crystal  space group  case  functional  remark  isotropic component of the aluminum-27 hyperfine interaction [MHz]  ²⁷Al anisotropic hyperfine constant b (A∥ = a + 2b) [MHz]
α-Al2O3  R-3c  Si-on-Al substitution (SiAl), charge 0, spin 1/2, about C3 symmetry, nucleus: Al with 6 O at 1.85 to 1.97 Å, 3.14 Å from the atom with the most spin, mean of 3 alike  HSE06 hybrid DFT  this charge is never the stable one; the isotropic part lacks core polarization  7.06  0.58
wurtzite AlN  P6_3mc  O-on-N substitution (ON), charge 0, spin 1/2, about Cs symmetry, nucleus: Al with 3 N at 1.88 to 1.94 Å and 1 O at 2.03 Å, with the most spin, mean of 2 alike  HSE06 hybrid DFT  this charge is never the stable one; the isotropic part lacks core polarization  200  16.7